Calculated properties

Formula, Symmetry, Method, Remark, Formation energy from the elements [eV per atom]
orthorhombic intermetallic MnLi4Au, "Cmmm, no. 65", HSE06, not the ground state; doubtful: it includes the strain energy of another functional's geometry, -0.17
monoclinic AuSnP (gold tin phosphide), "C2, no. 5", WC, doubtful: it includes the strain energy of another functional's geometry, -0.12
PtZn2Ge, P63/mmc, rMS-RPBEl, doubtful: it includes the strain energy of another functional's geometry, -0.30
cubic intermetallic PuSn, "Fm-3m, no. 225", PBEsol, not the ground state; doubtful, -0.01